Simulation summary

Formula & Method & Remark & Step-down diffusion barrier via the hopping mechanism, relative to the upper-edge site [eV] & Additional step-edge barrier for hopping down, taken as descent saddle energy minus terrace saddle energy [eV] \\
\hline
isolated Ru adatom at the B-type step of Ru(0001), triangular microfacet, with every third step-edge site occupied by Ni & PBEsol & the same calculation in r2SCAN+rVV10 missed its lab check on barriers; functionals disagree on its spin; the added element's arrangement is assumed & 0.678 & 0.231 \\